Task: estimate the LAK + Landauer transport result for substitutional S on the Al site at the Σ5(310)[001] symmetric tilt grain boundary of CsCl-type NiAl (3.86 solute atoms/nm²) (remark: the same calculation in r2SCAN missed its lab check on pure metals' clean boundaries; the solute changed the boundary's structure; may not be converged).
Answer: solute-induced increase in specific grain boundary resistance 1.04 fΩ m², Sharvin-corrected specific resistance 1.64 fΩ m², ⟨R⟩, average electron reflection probability 62.0 % and conductance per area from the Landauer formula 0.3788 ×10¹⁵ S/m²

Q: What does LAK + Landauer transport give for Ag at the Σ9 (221)[1-10] symmetric tilt grain boundary in fcc Cu (substituting for Cu, 5.21 solute atoms per nm²) (remark: the same calculation in r2SCAN missed its lab check on pure metals' clean boundaries; the solute changed the boundary's structure)?
A: The solute-induced increase in specific grain boundary resistance is -0.026 fΩ m², the Sharvin-corrected specific resistance is 0.227 fΩ m², the ⟨R⟩, average electron reflection probability is 20.5 % and the conductance per area from the Landauer formula is 0.9038 ×10¹⁵ S/m².

Task: estimate the PBEsol + Landauer transport result for S at the Σ7 (21-30)[0001] STGB of Ru (hcp) (substitutional at Ru site, 3.28 solute atoms/nm²) (remark: the same calculation in r2SCAN missed its lab check on pure metals' clean boundaries; the solute changed the boundary's structure; may not be converged).
Answer: solute-induced increase in specific grain boundary resistance 0.229 fΩ m², Sharvin-corrected specific resistance 0.808 fΩ m², ⟨R⟩, average electron reflection probability 54.1 % and conductance per area from the Landauer formula 0.6691 ×10¹⁵ S/m²

Task: estimate the LAK + Landauer transport result for Al at the Σ3 (111)[1-10] symmetric tilt grain boundary (coherent twin) in fcc Rh (substituting for Rh, 5.33 solute atoms per nm²) (remark: the same calculation in r2SCAN missed its lab check on pure metals' clean boundaries; may not be converged).
Answer: solute-induced increase in specific grain boundary resistance 0.333 fΩ m², Sharvin-corrected specific resistance 0.400 fΩ m², ⟨R⟩, average electron reflection probability 47.2 % and conductance per area from the Landauer formula 1.179 ×10¹⁵ S/m²

Q: What does PBEsol + Landauer transport give for C at the asymmetric 82° grain boundary (-1 3 -2)/(-1 0 1) in C54 TiSi2 (lowest arrangement found, 4.97 solute atoms per nm², with a the shortest axis and c the longest) (remark: the same calculation in r2SCAN missed its lab check on pure metals' clean boundaries)?
A: The solute-induced increase in specific grain boundary resistance is 0.53 fΩ m², the Sharvin-corrected specific resistance is 2.54 fΩ m², the average electron reflection coefficient, incident from the (-1 3 -2) grain is 61.3 %, the average electron reflection coefficient, incident from the (-1 0 1) grain is 62.3 % and the conductance per area from the Landauer formula is 0.2433 ×10¹⁵ S/m².

Q: What does r2SCAN + Landauer transport give for interstitial S impurity at the asymmetric Σ75 grain boundary (3 -4 0)/(2 -11 10) of bcc Mo, misorientation angle 52.2° (ML-potential energy ranking 1 of 93 (1 = lowest energy), solute loading 0.67 atoms per nm²) (remark: this method missed its lab check on pure metals' clean boundaries)?
A: The solute-induced increase in specific grain boundary resistance is 0.022 fΩ m², the Sharvin-corrected specific resistance is 0.966 fΩ m², the average electron reflection coefficient, incident from the (3 -4 0) grain is 53.6 %, the average electron reflection coefficient, incident from the (2 -11 10) grain is 52.9 % and the conductance per area from the Landauer formula is 0.5509 ×10¹⁵ S/m².

Task: estimate the r2SCAN + Landauer transport result for fcc Ir Σ5 (210)[001] symmetric tilt grain boundary with Zn segregant (substitutional at Ir site, 6.05 solute atoms/nm²) (remark: this method missed its lab check on pure metals' clean boundaries; may not be converged).
Answer: solute-induced increase in specific grain boundary resistance 0.553 fΩ m², Sharvin-corrected specific resistance 1.01 fΩ m², ⟨R⟩, average electron reflection probability 67.4 % and conductance per area from the Landauer formula 0.6685 ×10¹⁵ S/m²

Q: What does PBEsol + Landauer transport give for Cu on the Sc site at the Σ5 (310)[001] symmetric tilt grain boundary of L1_2 Al<sub>3</sub>Sc (1.89 solute atoms/nm²) (remark: the same calculation in r2SCAN missed its lab check on pure metals' clean boundaries; may not be converged)?
A: The solute-induced increase in specific grain boundary resistance is 0.68 fΩ m², the Sharvin-corrected specific resistance is 2.44 fΩ m², the ⟨R⟩, average electron reflection probability is 58.7 % and the conductance per area from the Landauer formula is 0.2401 ×10¹⁵ S/m².

Task: estimate the LAK + Landauer transport result for Cu substituting for Ru at the Σ3 (112)[1-10] symmetric tilt grain boundary in CsCl-type RuAl (1.15 solute atoms/nm²) (remark: the same calculation in r2SCAN missed its lab check on pure metals' clean boundaries; may not be converged).
Answer: solute-induced increase in specific grain boundary resistance 0.124 fΩ m², Sharvin-corrected specific resistance 0.821 fΩ m², ⟨R⟩, average electron reflection probability 52.8 % and conductance per area from the Landauer formula 0.6432 ×10¹⁵ S/m²

Task: estimate the r2SCAN + Landauer transport result for B substituting for Si at the Σ3 (112)[1-10] symmetric tilt grain boundary in fluorite CoSi2 (0.96 solute atoms per nm²) (remark: this method missed its lab check on pure metals' clean boundaries; may not be converged).
Answer: solute-induced increase in specific grain boundary resistance 0.080 fΩ m², Sharvin-corrected specific resistance 1.79 fΩ m², ⟨R⟩, average electron reflection probability 59.2 % and conductance per area from the Landauer formula 0.3307 ×10¹⁵ S/m²

Q: What does r2SCAN + Landauer transport give for O at the Σ3 [1-10] symmetric tilt grain boundary with (111) boundary plane in bcc W (interstitial solute, areal density 5.75 nm⁻²) (remark: this method missed its lab check on pure metals' clean boundaries; the functionals differ widely on the added resistance; may not be converged)?
A: The solute-induced increase in specific grain boundary resistance is -0.13 fΩ m², the Sharvin-corrected specific resistance is 1.34 fΩ m², the ⟨R⟩, average electron reflection probability is 53.1 % and the conductance per area from the Landauer formula is 0.3963 ×10¹⁵ S/m².

Q: What does LAK + Landauer transport give for the F interstitial at the (011) twin boundary of MnP-type NiSi (3.01 solute atoms/nm²) (remark: the same calculation in r2SCAN missed its lab check on pure metals' clean boundaries; may not be converged)?
A: The solute-induced increase in specific grain boundary resistance is 1.24 fΩ m², the Sharvin-corrected specific resistance is 3.12 fΩ m², the ⟨R⟩, average electron reflection probability is 63.6 % and the conductance per area from the Landauer formula is 0.2037 ×10¹⁵ S/m².

Task: estimate the PBEsol + Landauer transport result for Ag substituting for Al at the (101)[010] symmetric tilt grain boundary in θ-CuAl2 (1.08 solute atoms per nm²) (remark: the same calculation in r2SCAN missed its lab check on pure metals' clean boundaries; a lower structure of the clean boundary exists; may not be converged).
Answer: solute-induced increase in specific grain boundary resistance -0.029 fΩ m², Sharvin-corrected specific resistance 0.608 fΩ m², ⟨R⟩, average electron reflection probability 38.1 % and conductance per area from the Landauer formula 0.6260 ×10¹⁵ S/m²